We ran LAK on spinel FeV2O4 and found that its theoretical E_gap is 0.52 eV.
As measured, MoN (P63mc) has a band gap of 0 eV (hexagonal, ordered, a metal, no gap). We ran BLYP on δ-MoN in #186 and found that its theoretical E_gap is 0.00 eV.
In the lab, BaO (Fm-3m) shows a band gap of 4.2 eV (single crystal). We ran G₀W₀@PBE on rock salt BaO (at the r2SCAN geometry) and found that its theoretical E_gap is 3.72 eV.
Experimentally, PtSe2 (1T, P-3m1) has a band gap of 0.62 eV (film, bilayer, scanning tunneling spectroscopy). When PtSe2 in #164 (at the r2SCAN geometry) is calculated with CAM-B3LYP, the theoretical E_gap is 3.13 eV.